DFT results

| formula | system | functional | remark | ΔBE(Hf 4f7/2) vs. the substrate peak [eV] |
|---|---|---|---|---|
| surface-hydroxylated m-HfO<sub>2</sub>(-111) (2.3 OH_t and 2.3 OH_br per nm²) | surface Hf atom (bonded to 6 O, and to Br of the adsorbate; 1.8 Å below the adsorbate-free surface's top heavy atom; one of 3 alike) beside reacted HfBr4 (split into Br3Hf (on Hf and O) and Br (on Hf)), at a coverage of 0.76/nm² | HSE06 ΔSCF on r²SCAN+rVV10 geometries | its lab check passed, but had no case like this; other products may be lower; less sure for a transition metal in a compound | 0.15 |